DFT results

rev-vdW-DF2 run on Al(CH2CHCH2)(C2H5) adsorbed on Al/Ni-terminated NiAl(110) finished: shortest interfacial Al–Ni bond, adsorbate Al to surface Ni = 2.43 Å, shortest Al-Al bond length at the adsorbate/surface interface = 2.87 Å, shortest interfacial C–Al bond, adsorbate C to surface Al = 2.35 Å, longest Al-C bond length in the adsorbate = 2.09 Å, longest intra-adsorbate C-C bond length = 1.53 Å